Calculated properties

| compound | space group | case | method | remark | result |
|---|---|---|---|---|---|
| WMo2S6 | Cm | sheet, 1 layer | PW91 | - | IP 5.89 eV |
| BC2N | P2221 | (110) face, film thickness 12.8 Å | MS2 | doubtful: it includes the strain energy of another functional's geometry | specific surface energy 3.44 J/m2 |
| rutile OsO2 | - | neutral vacancy on the Os sublattice, O-rich case, periodic cell with 24 atoms | PBEsol | - | ΔE_f -1.54 eV |
| ordered BiSbSe0.5Te2.5 | - | neutral antisite Bi on the Sb sublattice in a sheet, 20-atom supercell | PBE0@PBE | - | theoretical largest eigenvalue gap in the neighborhood of the Fermi level 1.652 eV; theoretical HOMO-LUMO gap 1.652 eV |